Calculated properties

rev-vdW-DF2 predicts that Sn2Ge2S3Se3 (C2/m) has a ρ of 5.140 g/cm3, an average nearest-neighbour interatomic distance of 2.612 angstrom, a cell length a of 18.39 angstrom, a cell length b of 3.859 angstrom, a cell length c of 6.553 angstrom and a β angle of the conventional unit cell of 95.98 deg.
r2SCAN+D3(BJ) gives ZrNCl (R-3m) (-4.5% biaxial strain in the (0001) plane) a CBM effective mass of 0.70 m0.